Calculations on a free-standing [100] NW (diameter 0.58 nm) of orthorhombic titanium disilicide (TiSi2) (Fddd, no. 70) (a shortest and c longest, Ti3Si6 per period, 9 atoms in total) with r²SCAN (remark: not checked against measurements; partly reconstructed from the ideal cut; magnetic here, unlike the bulk, perhaps spuriously) yield an excess energy over the bulk crystal (0 K) of 1.116 eV/atom and an excess energy per nominal surface area (0 K) of 1.85 J/m².
Calculations on a freestanding 1.01 nm (0001) film of hexagonal tantalum nitride (TaN) (P-6m2, no. 187) (7 atomic layers, symmetric Ta termination) with r²SCAN (remark: not checked against measurements; magnetic here, unlike the bulk, perhaps spuriously) yield an excess energy over the bulk crystal (0 K, surplus atoms referred to Ta metal) of 0.445 eV/atom and an excess energy per nominal surface area (0 K, surplus atoms referred to Ta metal) of 3.34 J/m².
Calculations on a freestanding 0.61 nm (111) film of cubic cobalt disilicide (CoSi2) (Fm-3m, no. 225) (6 atomic planes, both surfaces ending in Si 0.77 Å above the adjacent Co plane as cut) with RPBE on rescaled r2SCAN geometries (remark: not checked against measurements) yield an excess energy over the bulk crystal (0 K) of 0.328 eV/atom and an excess energy per nominal surface area (0 K) of 1.26 J/m².
With r²SCAN, we obtain for a free-standing [100] NW (diameter 0.43 nm) of cubic iridium (Ir) (Fm-3m, no. 225) (periodic cell containing 4 atoms) (remark: not checked against measurements; magnetic here, unlike the bulk, perhaps spuriously) an excess energy over the bulk crystal (0 K) of 2.821 eV/atom and an excess energy per nominal surface area (0 K) of 3.44 J/m².
Calculations on a freestanding 0.89 nm (110) film of cubic molybdenum (Mo) (Im-3m, no. 229) (4-layer slab) with r²SCAN (remark: not checked against measurements) yield an excess energy over the bulk crystal (0 K) of 0.671 eV/atom and an excess energy per nominal surface area (0 K) of 3.05 J/m².
Calculations on a free-standing 3.05 nm thick (110) film of Ag (Fm-3m) (21 atomic layers) with RPBE on rescaled r2SCAN geometries (remark: not checked against measurements) yield an excess energy over the bulk crystal (0 K) of 0.049 eV/atom and an excess energy per nominal surface area (0 K) of 0.65 J/m².
Calculations on a freestanding 1.25 nm (001) film of orthorhombic titanium monosilicide (TiSi) (Pnma, no. 62) (20 atomic layers, both surfaces Si/Ti-terminated and cleaved 1.13 Å above the next Si/Ti layer) with PBEsol on rescaled r2SCAN geometries (remark: not checked against measurements) yield an excess energy over the bulk crystal (0 K) of 0.316 eV/atom and an excess energy per nominal surface area (0 K) of 2.17 J/m².
Calculations on a free-standing [100] NW (diameter 0.43 nm) of cubic nickel disilicide (NiSi2) (Fm-3m, no. 225) (6-atom Ni2Si4 repeat unit) with r²SCAN (remark: not checked against measurements; partly reconstructed from the ideal cut) yield an excess energy over the bulk crystal (0 K) of 1.377 eV/atom and an excess energy per nominal surface area (0 K) of 1.82 J/m².
Calculations on a freestanding 3 nm (100) film of cubic nickel monoaluminide (NiAl) (Pm-3m, no. 221) (21 atomic layers, symmetric Al termination) with r²SCAN (remark: not checked against measurements) yield an excess energy over the bulk crystal (0 K, surplus atoms referred to Al metal) of 0.072 eV/atom and an excess energy per nominal surface area (0 K, surplus atoms referred to Al metal) of 1.49 J/m².
Calculations on a free-standing [001] NW (diameter 0.48 nm) of tetragonal copper dialuminide (CuAl2) (I4/mcm, no. 140) (6-atom Al4Cu2 repeat unit) with PBEsol on rescaled r2SCAN geometries (remark: not checked against measurements) yield an excess energy over the bulk crystal (0 K) of 1.198 eV/atom and an excess energy per nominal surface area (0 K) of 1.59 J/m².
Calculations on a freestanding 0.51 nm (100) film of orthorhombic nickel monosilicide (NiSi) (Pnma, no. 62) (8 atomic planes, both surfaces ending in Si 0.87 Å above the adjacent Ni plane as cut) with RPBE on rescaled r2SCAN geometries (remark: not checked against measurements) yield an excess energy over the bulk crystal (0 K) of 0.554 eV/atom and an excess energy per nominal surface area (0 K) of 1.85 J/m².
Calculations on a free-standing 1.88 nm thick (10-10) film of Ru (P63/mmc) (16 atomic layers, both faces Ru-terminated and cut 0.78 Å above the next layer) with RPBE on rescaled r2SCAN geometries (remark: not checked against measurements) yield an excess energy over the bulk crystal (0 K) of 0.251 eV/atom and an excess energy per nominal surface area (0 K) of 2.74 J/m².
Calculations on a free-standing 1.39 nm thick (0001) film of Co (P63/mmc) (7 atomic layers) with RPBE on rescaled PBEsol geometries (remark: not checked against measurements) yield an excess energy over the bulk crystal (0 K) of 0.183 eV/atom and an excess energy per nominal surface area (0 K) of 1.87 J/m².
Calculations on a free-standing [10-10] NW (diameter 0.97 nm) of hexagonal tungsten carbide (WC) (P-6m2, no. 187) (36-atom W18C18 repeat unit) with RPBE on rescaled r2SCAN geometries (remark: not checked against measurements) yield an excess energy over the bulk crystal (0 K) of 1.092 eV/atom and an excess energy per nominal surface area (0 K) of 4.02 J/m².
Calculations on a free-standing 1.11 nm thick (100) film of IrSi (Pnma) (12 atomic layers, both faces Si-terminated and cut 1.00 Å above the next Ir layer) with r²SCAN (remark: not checked against measurements) yield an excess energy over the bulk crystal (0 K) of 0.440 eV/atom and an excess energy per nominal surface area (0 K) of 2.76 J/m².
With RPBE on rescaled r2SCAN geometries, we obtain for a free-standing [111] NW (diameter 0.46 nm) of cubic scandium trialuminide (Al3Sc) (Pm-3m, no. 221) (7-atom Al5Sc2 repeat unit) (remark: not checked against measurements; partly reconstructed from the ideal cut) an excess energy over the bulk crystal (0 K, surplus atoms referred to Sc metal) of 1.362 eV/atom and an excess energy per nominal surface area (0 K, surplus atoms referred to Sc metal) of 1.45 J/m².